First-principles data

MgCd3Zn3O7 [Cm, monoclinic], under uniaxial strain of +0.8% in the [001] direction by mBJ → calculated smallest direct gap 2.015 eV
GeSiO4 [P21/c, monoclinic] by r²SCAN → formation energy -2.33 eV per atom
MoOs2Al [Fm-3m] by GGA-PBE (remark: without LO-TO splitting) → highest zone-center phonon frequency 312 cm⁻¹
TaNi3 [Pmmn] by GGA-PBEsol → longest distance from Ni to its first shell of neighbours 2.668 Å
rhombohedral Sb [R-3m], at 4.5 GPa by GGA-PBE → mean Fermi velocity 6.924 10⁵ m/s
Heusler CuRh2Sn [Fm-3m] by GGA-PBE → density 10.72 g/cm³, mean distance to the nearest neighbour 2.692 Å, lattice constant a 6.218 Å, mean distance from the Cu site to its 8 nearest neighbours 2.692 Å [measured: a = 6.146 Å (L21 Heusler, powder, 298 K)]
GdGa [Cmcm], +1% biaxial strain in the (001) plane, other dimensions held by GGA-PBEsol → net magnetic moment 3.74 μB per atom
Mo2ReS5Se, isolated sheet, -1% uniaxial strain along the shortest lattice vector by GGA-PBEsol (remark: doubtful) → work function 4.40 eV